Simulation summary

With r2SCAN, we obtain for the 24 Zn atoms in a-InGaZnO$_{4}$ (cooling rate 270 K/ps) (sample 3, generated by quenching, no defect introduced) (remark: such values missed their lab check; a learned potential made the glass) an overall mean magnitude of the ⁶⁷Zn NMR quadrupolar coupling C_Q of 22.9 MHz, an average absolute nuclear quadrupole coupling constant (C_Q) of ⁶⁷Zn for the 18 sites with 4-fold oxygen coordination of 21.5 MHz and an average absolute nuclear quadrupole coupling constant (C_Q) of ⁶⁷Zn for the 5 sites with 5-fold oxygen coordination of 22.8 MHz.